Formula & Symmetry & Functional & Calculated least direct gap [eV] & Calculated band gap with spin-orbit coupling [eV] \\
\hline
cubic VReFeSi & F$\bar{4}$3m & HSE06 & 0.93 & 0.51 \\